Calculated properties

Na<sub>4</sub>ScNbN<sub>4</sub> (P2/m); PET-OMat-S (machine-learned potential); highest Gamma-point phonon wavenumber of the calculated cell: 595.6 1/cm
EuB<sub>6</sub> (Pm-3m), neutral B<sub>i</sub> center, 28-atom cell, Eu-rich; DFT (PBEsol); energy of formation: 4.31 eV
Ag<sub>2</sub>In<sub>5</sub> (C2/m), neutral C<sub>i</sub> center, 28-atom cell; DFT (r2SCAN); near-Fermi-level density of states (DOS, window half-width ≈ 0.4 eV): 0.373 states/eV per atom
Cs<sub>2</sub>FI (P4/mbm), S<sub>I</sub> center, 1 in 8; SevenNet-l3i5 (machine-learned potential); substitution energy: 2.44 eV
CoNiB2 (Pmn21); DFT (PBEsol); E<sub>form</sub>: -0.39 eV/atom
Fe (Fm-3m); DFT (PBE) (remark: doubtful); near-Fermi-level density of states (DOS, window half-width ≈ 0.4 eV): 1.625 states/eV per atom
CrSiTeS<sub>2</sub>, nanosheet; WC (remark: not the ground state; doubtful: it includes the strain energy of another functional's geometry); ΔE<sub>mix</sub> vs. isostructural 2D CrSiTe<sub>3</sub> and 2D CrSiS<sub>3</sub>: 21.27 meV per atom
Li<sub>3</sub>PSe<sub>4</sub> (I-42m), (100) surface, 6.0 Å film; hybrid DFT (HSE06); electron affinity: 2.98 eV